PET-OMAD-S (machine-learned potential) gives Hg3Zn2Se2Te3 [R3m] (+1.2% uniaxial strain along [11-20]) a total energy per atom referenced to zero strain of 0.445 meV per atom and a uniaxial stress σ (positive in tension) of 0.429 GPa. DFT (PBEsol) gives Sc2InGaO6 [Cm] (+2.4% biaxial strain in the (001) plane) a total energy per atom referenced to zero strain of 9.123 meV per atom and an average of the two in-plane principal stresses (tension taken as positive) of 5.290 GPa. PBE+D3(BJ) predicts that HfSSe [P2/m] ((100) in-plane biaxial strain of -3%) (remark: doubtful) has a total energy per atom referenced to zero strain of 21.66 meV per atom. MACE-MPA-0 (machine-learned potential) gives Re4As6S3 [R3m] (uniaxially strained by +2% along [11-20], zero transverse strain) a total energy per atom referenced to zero strain of 3.797 meV per atom and a uniaxial stress σ (positive in tension) of 3.040 GPa. PET-OMAD-S (machine-learned potential) predicts that LaZn2 [Imma] (+1.6% biaxial strain in (001), no Poisson relaxation) (remark: doubtful: it relaxed to a cell whose proportions differ from the given one's by over 8%) has a total energy per atom referenced to zero strain of 4.581 meV per atom and an average of the two in-plane principal stresses (tension taken as positive) of 2.180 GPa. GFN1-xTB (tight binding) gives Ti3V2N5 [R-3m] (+3% uniaxial strain parallel to [0001]) a total energy per atom referenced to zero strain of 6.395 meV per atom and a uniaxial stress σ (positive in tension) of 6.798 GPa. DFT (PBE) gives SnGeSi [Cm] ((001) in-plane biaxial strain of -0.8%) a total energy per atom referenced to zero strain of 1.326 meV per atom and an average of the two in-plane principal stresses (tension taken as positive) of -0.949 GPa. PET-OMAD-S (machine-learned potential) gives Al2PSb [P-4m2] (shear strain of +2.4% between the [110] and [001] directions) a total energy per atom referenced to zero strain of 1.826 meV per atom and a shearing stress (τ) of 1.002 GPa. MACE-MPA-0 (machine-learned potential) predicts that BeZnSeTe [P3m1] ((0001) in-plane biaxial strain of -3%) has a total energy per atom referenced to zero strain of 15.67 meV per atom and an average of the two in-plane principal stresses (tension taken as positive) of -3.681 GPa. PET-OMAD-S (machine-learned potential) gives Sr2SnS4 [Ama2] (+1% uniaxial strain parallel to [100]) a total energy per atom referenced to zero strain of 0.275 meV per atom and a uniaxial stress σ (positive in tension) of 0.345 GPa. DFT-LDA gives Ga3Al2InN3P3 [P31m] ((11-20) in-plane biaxial strain of -1.5%) a total energy per atom referenced to zero strain of 5.172 meV per atom and an average of the two in-plane principal stresses (tension taken as positive) of -3.681 GPa. MACE-MPA-0 (machine-learned potential) predicts that TaNbO4 [P21/c] (-1.5% biaxial strain in (010), no Poisson relaxation) has a total energy per atom referenced to zero strain of 8.386 meV per atom and an average of the two in-plane principal stresses (tension taken as positive) of -7.429 GPa. MACE-MPA-0 (machine-learned potential) predicts that CuPt-ordered Ga2AsSb (+1.5% uniaxial strain parallel to [0001]) has a total energy per atom referenced to zero strain of 1.674 meV per atom and a uniaxial stress σ (positive in tension) of 1.328 GPa. rSCAN gives 4H-Ge [P63/mmc] (-4.5% biaxial strain in (0001), no Poisson relaxation) a total energy per atom referenced to zero strain of 63.32 meV per atom and an average of the two in-plane principal stresses (tension taken as positive) of -10.86 GPa. PET-OMAD-S+D3(BJ) (machine-learned potential) gives InGa7Se7S [P3m1] (+2.25% shear strain between [1-100] and [0001]) a total energy per atom referenced to zero strain of 0.433 meV per atom and a shearing stress (τ) of 0.267 GPa. MACE-MPA-0 (machine-learned potential) gives PtIr3GeSi3 [Pm] (+0.8% uniaxial strain parallel to [010]) a total energy per atom referenced to zero strain of 0.386 meV per atom and a uniaxial stress σ (positive in tension) of 1.025 GPa. PET-OMat-S (machine-learned potential) predicts that GaAl3Sb4 [R3m] (+1.5% biaxial strain in the (0001) plane) has a total energy per atom referenced to zero strain of 4.441 meV per atom and an average of the two in-plane principal stresses (tension taken as positive) of 1.521 GPa. DFT (PBE) predicts that Ag2TaNbO6 [R3] ((0001) in-plane biaxial strain of +1%) has a total energy per atom referenced to zero strain of 1.466 meV per atom and an average of the two in-plane principal stresses (tension taken as positive) of 2.071 GPa. PET-OMat-S (machine-learned potential) predicts that Fe2CoPdNi4 [Pmmm] (uniaxially strained by -2.25% along [010], zero transverse strain) has a total energy per atom referenced to zero strain of 4.463 meV per atom and a uniaxial stress σ (positive in tension) of -5.174 GPa. PET-OMAD-S (machine-learned potential) predicts that a sheet of CoTe2 (+1% biaxial strain in its plane) has a total energy per atom referenced to zero strain of 1.088 meV per atom and a mean normal membrane stress (tension positive) of 0.443 N/m. AM05 gives ScAuSi [P-6m2] ((0001) in-plane biaxial strain of -1.5%) a total energy per atom referenced to zero strain of 7.939 meV per atom and an average of the two in-plane principal stresses (tension taken as positive) of -5.003 GPa. PET-OMAD-S (machine-learned potential) gives Ag2Se [Fm-3m] (+2.4% biaxial strain in (001), no Poisson relaxation) a total energy per atom referenced to zero strain of 10.02 meV per atom and an average of the two in-plane principal stresses (tension taken as positive) of 2.905 GPa. DFT (PBEsol) gives kesterite-type Cu2ZnSnS4 ((001) in-plane biaxial strain of +1.6%) a total energy per atom referenced to zero strain of 2.432 meV per atom and an average of the two in-plane principal stresses (tension taken as positive) of 1.308 GPa. CHGNet 0.3.0 (machine-learned potential) gives dhcp Al ((0001) in-plane biaxial strain of +3%) a total energy per atom referenced to zero strain of 3.249 meV per atom and an average of the two in-plane principal stresses (tension taken as positive) of 1.065 GPa. SevenNet-l3i5 (machine-learned potential) gives ZnCdSn2O6 [Cm] (uniaxially strained by -2.25% along [001], zero transverse strain) a total energy per atom referenced to zero strain of 1.263 meV per atom and a uniaxial stress σ (positive in tension) of -1.371 GPa. rigid-ion Morse (force field) gives GeSi3O8 [Cmmm] ((001) in-plane biaxial strain of +0.8%) a total energy per atom referenced to zero strain of 1.438 meV per atom and an average of the two in-plane principal stresses (tension taken as positive) of 3.253 GPa. PET-OMat-S (machine-learned potential) gives MgFeO2 [R-3m] (+3% uniaxial strain along [1-100], other dimensions held) a total energy per atom referenced to zero strain of 6.527 meV per atom and a uniaxial stress σ (positive in tension) of 6.933 GPa. GFN1-xTB (tight binding) gives SiGe3 [P-4m2] ((001) in-plane biaxial strain of -2%) a total energy per atom referenced to zero strain of 6.883 meV per atom and an average of the two in-plane principal stresses (tension taken as positive) of -2.375 GPa. EAM (force field) predicts that PtPdAu6 [P4/mmm] (+2.4% biaxial strain in (001), no Poisson relaxation) has a total energy per atom referenced to zero strain of 19.47 meV per atom and an average of the two in-plane principal stresses (tension taken as positive) of 7.370 GPa. PET-OMAD-S (machine-learned potential) predicts that ZnSnF6 [Pm] (-3% biaxial strain in the (100) plane) has a total energy per atom referenced to zero strain of 9.315 meV per atom and an average of the two in-plane principal stresses (tension taken as positive) of -3.767 GPa. DFT-LDA predicts that a 2D sheet of TiSn2S6 (in-plane ε_xx = ε_yy = +0.75%) has a total energy per atom referenced to zero strain of 1.045 meV per atom and a mean normal membrane stress (tension positive) of 0.666 N/m. DFT (PBEsol) gives BaSrHf2O6 [P4/mmm] (+3% biaxial strain in (001), no Poisson relaxation) (remark: doubtful) a total energy per atom referenced to zero strain of 30.65 meV per atom.